{"compound": "carbon", "space_group": "Fd-3m", "system": "decohesion at a (111) layer of interstitial lithium atoms, 1 Li per 4 primitive in-plane unit cells (planar density 4.56 × 10¹⁴ cm⁻²), electrically neutral cell, fracture plane between layers initially 1.54 Å apart", "method": "r²SCAN+rVV10 on r²SCAN geometries", "remark": "not checked against measurements", "change in the rigid work of separation per Li atom (from the pure crystal's) [eV]": -7.08, "peak traction (in rigid separation, estimated at r2SCAN's peak opening) [GPa]": 59.9, "relative change in the peak traction (from the pure crystal's, estimated at r2SCAN's peak opening) [%]": -44.6}